Calculated properties

We ran r²SCAN on C3Nd2O9 (I2_13, no. 199) and found that its mean Bader charge (Nd) is 2.35 e, its mean Bader charge (C) is 2.38 e and its mean Bader charge (O) is -1.31 e.
We ran r²SCAN on the lanthanum copper gold silicide LaCuAuSi2 (I-4m2, no. 119) and found that its mean Bader charge (La) is 1.55 e, its mean Bader charge (Cu) is -0.09 e, its mean Bader charge (Au) is -1.10 e and its mean Bader charge (Si) is -0.18 e.
When Ba2Ga2Ge2P (C2/m, no. 12) is calculated with r²SCAN, the mean Bader charge (Ba) is 1.28 e, the mean Bader charge (Ga) is 0.14 e, the mean Bader charge (Ge) is -0.68 e and the mean Bader charge (P) is -1.48 e.
When the potassium lead sulfide K2PbS2 (P2_1/c, no. 14) is calculated with r²SCAN+rVV10, the mean Bader charge (K) is 0.80 e, the mean Bader charge (Pb) is 0.81 e and the mean Bader charge (S) is -1.20 e.
We ran r²SCAN on the strontium yttrium fluoride Sr7Y6F31 (R3, no. 146) and found that its mean Bader charge (Sr) is 1.74 e, its mean Bader charge (Y) is 2.31 e and its mean Bader charge (F) is -0.84 e.
We ran r²SCAN on intermetallic BaLaRuIn2 (P4/mmm, no. 123) and found that its mean Bader charge (Ba) is 1.01 e, its mean Bader charge (La) is 1.13 e, its mean Bader charge (Ru) is -1.09 e and its mean Bader charge (In) is -0.53 e.
We ran r²SCAN+rVV10 on CaFS2Sb (P4/nmm, no. 129) and found that its mean Bader charge (Ca) is 1.63 e, its mean Bader charge (Sb) is 1.26 e, its mean Bader charge (S) is -1.02 e and its mean Bader charge (F) is -0.85 e.
When ordered Rb0.5K0.5F (R-3m, no. 166) is calculated with r²SCAN, the mean Bader charge (Rb) is 0.88 e, the mean Bader charge (K) is 0.88 e and the mean Bader charge (F) is -0.88 e.